DFT results

Within rev-vdW-DF2, the H₂/NiSi(010) adsorption system, bare substrate, Pnma axes with b < a and b < c (0.89 intact molecules per nm²) (remark: not checked against measurements; may include a relaxation of the slab itself; the thin slab distorts; the surface is metastable, as it has a lower form) is found to have an E_ads (negative for stable adsorption) of -0.17 eV.
Within RPBE//rev-vdW-DF2, 1,3-cyclohexadiene adsorbed on W(110) (chd: 1,3-cyclohexadiene) (remark: the same calculation in rev-vdW-DF2 missed its lab check) is found to have an adsorption energy (negative values indicate binding) of -1.13 eV and a formation energy ΔEf with respect to gaseous CH₄ and H₂ of 6.13 eV.
NH₂ adsorbed on the clean Pt(111) surface (0.94 intact molecules per nm²) was studied in RPBE (remark: the same calculation in r2SCAN+rVV10 missed its lab check), where its E_ads (negative for stable adsorption) equals -2.09 eV.
Within HSE06-D3//r2SCAN+rVV10, N₂ adsorbed on the β-Si₃N₄(0001) surface bearing 6.0 F and 6.0 NH groups per nm² (0.67 intact molecules per nm²) (remark: not checked against measurements) is found to have an E_ads (negative for stable adsorption) of -0.16 eV.
Within RPBE-D3//r2SCAN+rVV10, XeF2 adsorbed on hydroxylated anatase TiO2(001), with 4.7 terminal OH per nm² (coverage 0.78 per nm², intact) (remark: not checked against measurements; the real surface's reconstruction is left out; at best metastable, as a reacted form is lower in r2SCAN+rVV10) is found to have an E_ads (negative for stable adsorption) of -0.33 eV.
Within r2SCAN+rVV10, AlMe2Cl adsorbed on hydroxylated tetragonal SrTiO3(001), SrO-ended, with 3.3 OH that bridge two Sr and 3.3 lattice OH per nm² (0.83 intact molecules per nm²) (remark: not checked against measurements; partly dissociated, with a bond stretched by over 18%; the real surface's reconstruction is left out; counts from the monomer, though the vapour can be largely dimers; the surface is metastable, as it has a lower form) is found to have an E_ads (negative for stable adsorption) of -3.21 eV.
Within RPBE-D3//r2SCAN+rVV10, CO on the AlN(0001) surface with 3/4 ML NH₂ and 1/4 ML NH₃ on the top Al atoms (1.00 intact molecules per nm²) (remark: not checked against measurements; the slab has an unscreened polarization field) is found to have an E_ads (negative for stable adsorption) of -0.15 eV.
Within optB88-vdW//rev-vdW-DF2, SiH₃I adsorbate on CoSi₂(111), Si-terminated (remark: the same calculation in rev-vdW-DF2 missed its lab check) is found to have an adsorption energy (negative values indicate binding) of -0.46 eV and a formation energy referenced to gas-phase SiH₄, HI and H₂ of -1.12 eV.
Within rev-vdW-DF2//r2SCAN+rVV10, clean monoclinic HfO₂(001) substrate after CO adsorption (0.95 intact molecules per nm²) (remark: the surface is metastable, as it has a lower form; a bond of the surface opens) is found to have an E_ads (negative for stable adsorption) of -1.13 eV.
Within optB88-vdW//rev-vdW-DF2, SiBr₂ adsorbate on NbSi₂(101̄2), Si-terminated (remark: the same calculation in rev-vdW-DF2 missed its lab check) is found to have an adsorption energy (negative values indicate binding) of -2.02 eV and a formation energy referenced to gas-phase HBr, SiH₄ and H₂ of -2.29 eV.
Within RPA+rSE@PBEsol//r2SCAN+rVV10, MoF₆ adsorbate on a hydroxylated α-Al₂O₃(0001) surface with a bridging OH coverage of 15.3 per nm² (0.73 intact molecules per nm²) (remark: not checked against measurements; probably bound too strongly, as single excitations are large; a bond of the surface opens) is found to have an E_ads (negative for stable adsorption) of -0.73 eV.
O₃ on hydroxyl-covered rutile SnO₂ (110) with μ1-OH and bridging OH densities of 4.7 and 4.7 nm⁻², respectively (0.78 intact molecules per nm²) was studied in rev-vdW-DF2//r2SCAN+rVV10 (remark: not checked against measurements; depends on the slab's thickness), where its E_ads (negative for stable adsorption) equals -0.23 eV.
Within RPBE//rev-vdW-DF2, MoBr₃ on Si-terminated tetragonal MoSi₂(112) (remark: the same calculation in rev-vdW-DF2 missed its lab check) is found to have an adsorption energy (negative values indicate binding) of -3.67 eV and an energy of formation from Mo(s), HBr(g) and H₂(g) of -3.32 eV.
Within r2SCAN+rVV10//rev-vdW-DF2, O₂ coadsorbed with EtCp on Ir(111) (EtCp preadsorbed at 1.9 nm⁻²) (1.61 nm² surface supercell) (remark: the same calculation in rev-vdW-DF2 missed its lab check on clean surfaces) is found to have an adsorption energy (negative values indicate binding) of -1.65 eV.
HBr adsorbed on bare α-quartz SiO₂(0001) with siloxane-bridge termination (0.70 intact molecules per nm²) was studied in rev-vdW-DF2//r2SCAN+rVV10 (remark: not checked against measurements), where its E_ads (negative for stable adsorption) equals -0.19 eV.
GaEt3 adsorbed on bare β-Ga2O3(010) (0.73 intact molecules per nm²) was studied in rev-vdW-DF2//r2SCAN+rVV10 (remark: not checked against measurements; the surface is metastable, as it has a lower form; at best metastable, as a reacted form is lower in r2SCAN+rVV10), where its E_ads (negative for stable adsorption) equals -1.72 eV.
atomic F on the bare rutile GeO₂(110) surface (surface coverage 0.93 /nm²) was studied in r2SCAN+rVV10 (remark: not checked against measurements; a self-trapped state could be lower; the gap nearly closes, so it's sensitive to the cell and method; depends on the slab's thickness), where its E_ads (negative for stable adsorption) equals -2.41 eV and its E_ads (vs. ½ F₂) equals -1.54 eV.
C₂H₄ adsorbed on Cl-terminated Si(100)-(2×1) with one Cl per dimer atom (0.85 intact molecules per nm²) was studied in r2SCAN+rVV10 (remark: not checked against measurements; at best metastable, as a reacted form is lower in r2SCAN+rVV10), where its E_ads (negative for stable adsorption) equals -0.17 eV.
Ta(NMe2)5 adsorbed on fluorinated monoclinic ZrO2(-111), with 18.0 F per nm² (0.75 intact molecules per nm²) was studied in ωB97M-V//r2SCAN+rVV10 (remark: not checked against measurements; the surface is metastable, as it has a lower form; a bond of the surface opens), where its E_ads (negative for stable adsorption) equals -1.82 eV.
Within ωB97M-V//r2SCAN+rVV10, NH2 adsorbed on amorphous Si2N2O with 1.7 NH2, 3.4 OH and 3.4 NH per nm² (0.85 intact molecules per nm²) (remark: not checked against measurements; one small patch, and a learned potential made the glass; the surface is metastable, as it has a lower form; a bond of the surface opens) is found to have an E_ads (negative for stable adsorption) of -1.36 eV.
NH adsorbed on bare C54-TiSi2(001) (coverage 0.64 per nm², intact) was studied in rev-vdW-DF2 (remark: not checked against measurements; may include a relaxation of the slab itself; the thin slab distorts; the surface is metastable, as it has a lower form), where its E_ads (negative for stable adsorption) equals -5.66 eV.
InCl₃ on hydroxylated wurtzite ZnO(0001) (5.6 bridging OH/nm²) (0.92 intact molecules per nm²) was studied in rev-vdW-DF2//r2SCAN+rVV10 (remark: not checked against measurements; the slab has an unscreened polarization field; counts from the monomer, though the vapour can be largely dimers; a bond of the surface opens), where its E_ads (negative for stable adsorption) equals -3.22 eV.
Within r2SCAN+rVV10, methanol adsorbed on clean GaAs(110) (0.74 intact molecules per nm²) (remark: this method missed its lab check) is found to have an E_ads (negative for stable adsorption) of -1.04 eV.
ZnEt2 adsorbed on a free monolayer of MoS2, with one top S in 16 missing (0.72 intact molecules per nm²) was studied in HSE06-D3//r2SCAN+rVV10 (remark: not checked against measurements), where its E_ads (negative for stable adsorption) equals -0.85 eV.
Within vdW-DF2, SiMeCl3 adsorbed on bare Ru(0001) (0.99 intact molecules per nm²) (remark: the same calculation in r2SCAN+rVV10 missed its lab check; at best metastable, as a reacted form is lower in r2SCAN+rVV10) is found to have an E_ads (negative for stable adsorption) of -0.43 eV.
trisilylamine adsorbed on Si0.5Ge0.5(100), with OH on each dimer's Si and H on its Ge, on alternate sides of the row (0.82 intact molecules per nm²) was studied in ωB97M-V//r2SCAN+rVV10 (remark: not checked against measurements; one random arrangement of the alloy), where its E_ads (negative for stable adsorption) equals -0.74 eV.
Within r2SCAN+rVV10, HfBr4 adsorbed on TiN(111), with a full layer of O in the places of the next N (coverage 1.08 per nm², intact) (remark: not checked against measurements; an idealized termination) is found to have an E_ads (negative for stable adsorption) of -0.53 eV.
Hacac adsorbed on Mo(111) (Hacac: acetylacetone (enol)) was studied in optB88-vdW//rev-vdW-DF2 (remark: the same calculation in rev-vdW-DF2 missed its lab check), where its adsorption energy (negative values indicate binding) equals -2.52 eV and its formation energy referenced to gas-phase CH₄, H₂O and H₂ equals 2.71 eV.
CH₄(ads) on NiAl(110) with Al/Ni termination was studied in RPBE//rev-vdW-DF2 (remark: the same calculation in rev-vdW-DF2 missed its lab check), where its adsorption energy (negative values indicate binding) equals 0.05 eV.
CH₃CH(CH₃)NC(CH₃)NC(CH₃)CH₃ on δ-Ni₂Si(100), Ni-terminated, in the b < a < c axis setting was studied in rev-vdW-DF2 (remark: this method missed its lab check), where its adsorption energy (negative values indicate binding) equals -2.45 eV and its formation energy referenced to gas-phase CH₄, NH₃ and H₂ equals 5.44 eV.
Within RPBE-D3//r2SCAN+rVV10, GeH4 adsorbed on hydroxylated bixbyite Y2O3(111), with 3.1 bridging OH per nm² (coverage 0.52 per nm², intact) (remark: not checked against measurements) is found to have an E_ads (negative for stable adsorption) of -0.38 eV.
Within RPBE//rev-vdW-DF2, Si₃H₈/HfSi(210) (Si termination, lattice parameters b < c < a) (remark: the same calculation in rev-vdW-DF2 missed its lab check; an adsorbate has partly split) is found to have an adsorption energy (negative values indicate binding) of -0.99 eV and a formation energy ΔEf with respect to gaseous SiH₄ and H₂ of -0.79 eV.